DFT results

DFT (PBEsol) run on rhombohedral ErRbO2 (R-3m), (11-20) surface, t_film = 3.4 Å finished: calculated band gap = 0.50 eV
SevenNet-l3i5 (machine-learned potential) run on monoclinic Sc2FeSiSn (C2/m), Si_i^{0} center, 30-atom host supercell, chemical potentials taken from the elemental phases finished: ΔEf = 0.78 eV
DFT (PBEsol) run on hexagonal Fe3As (P63/mmc), (10-10) surface, t_film = 13.0 Å finished: ⟨dNN⟩ = 2.444 angstrom, z_max − z_min of the slab's atomic positions = 11.81 angstrom, shortest interatomic distance = 2.374 angstrom
hybrid DFT (HSE06) run on trigonal ordered CdS0.25Se0.75 (P3m1), Ga_Cd center (site 3 of 8), 1 out of 24 (remark: doubtful: it includes the strain energy of another functional's geometry) finished: energy of substitution = 1.09 eV